The removal of one surface atom as Co(g) on initially bare CoSi2(111), ending in a Si-Co-Si trilayer, after adsorbing 3.6 H per nm² (simulation cell with a 1.10 nm² cross-section parallel to the surface) was studied in rev-vdW-DF2//r2SCAN+rVV10 (remark: not checked against measurements; an upper bound), where its lowest removal energy found among the sites, with any ligands supplied by the surface equals 6.89 eV.